non-crystalline HfO2 with 6.7 surface OH groups per square nanometer, reaction Hf(NMe2)4 → HfC8H24N4(H)* (in which the surface's O-H bond parts, with what it took from the surface in brackets; Hf(NMe2)4 = tetrakis(dimethylamido)hafnium) at a full inhibitor layer of 1-octanethiol (bound by OctSH + OH* → C8H17S* + H2O; 4.2 per nm²), 1.19 nm² cell / HSE06-D3(BJ)//r2SCAN+rVV10 (remark: not checked against measurements; from a constrained structure, not a true saddle; one patch of a glass that a learned potential made) / TS energy relative to separated reactants 3.31 eV / reaction barrier from the adsorbed state 3.96 eV